First-principles data

Q: What does r²SCAN give for a (111)-oriented surface of L21 InNi2Ti (top layer Ni, then In)?
A: The work function is 3.99 eV.